formula & space group & case & functional & remark & result \\
\hline
extra Na atom in organosilicate glass (SiCOH), CH$_2$ bridge fraction 25% & - & Fermi level at mid-gap & r2SCAN+rVV10 on r2SCAN geometries & not checked against measurements; the glass is a bond-switching model & q of the most stable charge state 1 e \\
SiC & P63mc & Al on Si's site at the Si core of the basal 30° Shockley partial, 4H polytype, Burgers vector 1/3⟨1-100⟩, line along ⟨11-20⟩, glide plane (0001), core structure: glide set, with its core atoms paired along the line, one defect per 12.3 Å of line & HSE06 on r2SCAN geometries & not checked against measurements & most stable charge state at the dislocation core with the Fermi level at mid-gap -1 e; ground-state charge of the defect in bulk material away from the dislocation, E$_F$ at the middle of the band gap -1 e; (+1/-1) transition level above the bulk valence band maximum for the defect at the dislocation core 1.35 eV \\
amorphous Al$_2$O$_3$ with one added Ca atom & - & Fermi level at mid-gap & HSE06 on r2SCAN geometries & not checked against measurements; a learned potential made the glass & q of the most stable charge state 2 e \\
La interstitial defect in hydrogenated a-C with 36 at.% H & - & Fermi level at mid-gap & DFT (r2SCAN) & not checked against measurements; the glass is a bond-switching model; no lower charge was tried & q of the most stable charge state 0.00 e \\